{"compound": "Pt(MeCp)Me3 adsorbed on chlorinated monoclinic HfO2(-111), with 2.3 terminal Cl and 6.9 bridging Cl per nm²", "system": "non-dissociative adsorption, θ = 0.76 nm⁻²", "method": "rev-vdW-DF2//r2SCAN+rVV10", "remark": "not checked against measurements", "adsorption energy E_ads (negative = exothermic) [eV]": -0.53}
{"compound": "SiF2I2 on the mixed cobalt/silicon-terminated CoSi (100) surface", "method": "r2SCAN+rVV10//rev-vdW-DF2", "remark": "the same calculation in rev-vdW-DF2 missed its lab check; the slab's lower magnetic state isn't used", "E_ads (negative if bound) [eV]": -1.40, "energy of formation from HF(g), SiH4(g), HI(g) and H2(g) [eV]": -5.39}
{"compound": "Ta(NMe2)5 adsorbed on β-Si3N4(0001) with 6.0 NH2 and 6.0 NH per nm²", "system": "coverage 0.67 per nm², intact", "method": "ωB97M-V//r2SCAN+rVV10", "remark": "not checked against measurements", "adsorption energy E_ads (negative = exothermic) [eV]": -0.80}
{"compound": "AlH3(N(CH3)3) adsorbed on Al-terminated RuAl(100) precovered with 1.9 tmm per nm²", "system": "1.07 nm² cell, tmm: trimethylenemethane", "method": "RPBE//rev-vdW-DF2", "remark": "the same calculation in rev-vdW-DF2 missed its lab check on clean surfaces", "E_ads (negative if bound) [eV]": -1.06, "change in E_ads with respect to the pristine surface (positive = less strongly bound) [eV]": 0.22}
{"compound": "AlMe3 adsorbed on Si(111), with one OH on each top Si atom", "system": "coverage 0.87 per nm², intact", "method": "rev-vdW-DF2//r2SCAN+rVV10", "remark": "not checked against measurements; an idealized termination; counts from the monomer, though the vapour can be largely dimers", "adsorption energy E_ads (negative = exothermic) [eV]": -1.03}
{"compound": "N2_ads on ruthenium (0001)", "method": "rev-vdW-DF2", "remark": "this method missed its lab check", "E_ads (negative if bound) [eV]": -0.74, "formation energy with NH3(g) and H2(g) as reference states [eV]": 0.95}
{"compound": "atomic O adsorbed on α-quartz SiO2(0001) with 9.7 geminal silanols per nm²", "system": "coverage of 0.70 × 10¹⁴ cm⁻²", "method": "r2SCAN+rVV10", "remark": "this method missed its lab check; at best metastable, as a reacted form is lower in r2SCAN+rVV10; a bond of the surface opens", "adsorption energy E_ads (negative = exothermic) [eV]": -1.07, "adsorption energy per half O2 molecule consumed, free O2 as reference [eV]": 1.76}
{"compound": "W(CO)6/Ge(100) adsorption system, bare p(2×2) substrate with buckled dimers", "system": "non-dissociative adsorption, θ = 0.78 nm⁻²", "method": "rev-vdW-DF2//r2SCAN+rVV10", "remark": "the same calculation in r2SCAN+rVV10 missed its lab check; at best metastable, as a reacted form is lower in r2SCAN+rVV10", "adsorption energy E_ads (negative = exothermic) [eV]": -0.41}
{"compound": "TiCl4 adsorbed on the clean anatase TiO2(001) surface", "system": "non-dissociative adsorption, θ = 0.78 nm⁻²", "method": "rev-vdW-DF2//r2SCAN+rVV10", "remark": "not checked against measurements; partly dissociated, with a bond stretched by over 18%; the real surface's reconstruction is left out; at best metastable, as a reacted form is lower in r2SCAN+rVV10; a bond of the surface opens", "adsorption energy E_ads (negative = exothermic) [eV]": -2.94}
{"compound": "NEt3 adsorbed on 4H-SiC(0001), with one OH on each top Si atom", "system": "non-dissociative adsorption, θ = 1.02 nm⁻²", "method": "HSE06-D3//r2SCAN+rVV10", "remark": "not checked against measurements; an idealized termination", "adsorption energy E_ads (negative = exothermic) [eV]": -0.57}
{"compound": "HNEt2 adsorbed on bare monoclinic ZrO2(-111)", "system": "coverage 0.75 per nm², intact", "method": "RPBE-D3//r2SCAN+rVV10", "adsorption energy E_ads (negative = exothermic) [eV]": -1.38}
{"compound": "Zr(NEtMe)4 adsorbed on a free monolayer of WSe2", "system": "coverage 0.66 per nm², intact", "method": "ωB97M-V//r2SCAN+rVV10", "remark": "not checked against measurements", "adsorption energy E_ads (negative = exothermic) [eV]": -1.05}
{"compound": "adsorbed H2S on a bare β-Ga2O3 (010) surface", "system": "non-dissociative adsorption, θ = 0.73 nm⁻²", "method": "rev-vdW-DF2//r2SCAN+rVV10", "remark": "not checked against measurements; the surface is metastable, as it has a lower form; at best metastable, as a reacted form is lower in r2SCAN+rVV10", "adsorption energy E_ads (negative = exothermic) [eV]": -0.95}
{"compound": "NH2 adsorbed on hydroxylated hexagonal La2O3(0001), with 10.0 OH per nm²", "system": "coverage 0.83 per nm², intact", "method": "HSE06-D3//r2SCAN+rVV10", "remark": "not checked against measurements; one of several forms of this termination; the surface is metastable, as it has a lower form", "adsorption energy E_ads (negative = exothermic) [eV]": -0.54}
{"compound": "MeOH adsorbed on hydroxylated wurtzite ZnO(0001), with 5.6 bridging OH per nm²", "system": "non-dissociative adsorption, θ = 0.92 nm⁻²", "method": "RPBE-D3//r2SCAN+rVV10", "remark": "not checked against measurements; the slab has an unscreened polarization field; a bond of the surface opens", "adsorption energy E_ads (negative = exothermic) [eV]": -1.24}
{"compound": "adsorbed H2O on ε-TaN(10-11) (N termination)", "method": "optB88-vdW//rev-vdW-DF2", "remark": "the same calculation in rev-vdW-DF2 missed its lab check", "E_ads (negative if bound) [eV]": -1.31}
{"compound": "HCl adsorbed on fluorinated bixbyite In2O3(111), with 3.4 bridging F per nm²", "system": "coverage 0.56 per nm², intact", "method": "RPA@PBEsol//r2SCAN+rVV10", "remark": "not checked against measurements; at best metastable, as a reacted form is lower in r2SCAN+rVV10", "adsorption energy E_ads (negative = exothermic) [eV]": -0.12}
{"compound": "CH4 on clean Si0.5Ge0.5(100)-p(2×2) with buckled dimers", "system": "non-dissociative adsorption, θ = 0.82 nm⁻²", "method": "r2SCAN+rVV10", "remark": "this method missed its lab check; one random arrangement of the alloy", "adsorption energy E_ads (negative = exothermic) [eV]": -0.19}
{"compound": "SiH3Br adsorbed on the Si-terminated (10-11) surface of hexagonal MoSi2", "method": "r2SCAN+rVV10//rev-vdW-DF2", "remark": "the same calculation in rev-vdW-DF2 missed its lab check", "E_ads (negative if bound) [eV]": -0.39, "E_form (ref. SiH4(g), HBr(g), H2(g)) [eV]": -1.17}
{"compound": "trisilylamine adsorbed on bare TiN(100)", "system": "non-dissociative adsorption, θ = 0.86 nm⁻²", "method": "vdW-DF2", "remark": "the same calculation in r2SCAN+rVV10 missed its lab check; at best metastable, as a reacted form is lower in r2SCAN+rVV10", "adsorption energy E_ads (negative = exothermic) [eV]": -0.71}
{"compound": "NF3 adsorbed on a free monolayer of h-BN", "system": "coverage 0.74 per nm², intact", "method": "rev-vdW-DF2//r2SCAN+rVV10", "remark": "not checked against measurements", "adsorption energy E_ads (negative = exothermic) [eV]": -0.15}
{"compound": "TiCl4 adsorbed on bare amorphous InGaZnO4", "system": "coverage 0.86 per nm², intact", "method": "ωB97M-V//r2SCAN+rVV10", "remark": "not checked against measurements; one small patch, and a learned potential made the glass", "adsorption energy E_ads (negative = exothermic) [eV]": -3.26}
{"compound": "AlEt3 adsorbed on amorphous Al2O3 with 7.2 OH per nm²", "system": "coverage 0.90 per nm², intact", "method": "r2SCAN+rVV10", "remark": "not checked against measurements; one small patch, and a learned potential made the glass; counts from the monomer, though the vapour can be largely dimers; the surface is metastable, as it has a lower form", "adsorption energy E_ads (negative = exothermic) [eV]": -2.03}
{"compound": "CF4 adsorbed on Ir(111)-(2×2)-O with 0.25 ML O in fcc hollows", "system": "non-dissociative adsorption, θ = 0.98 nm⁻²", "method": "r2SCAN+rVV10", "remark": "not checked against measurements", "adsorption energy E_ads (negative = exothermic) [eV]": -0.30}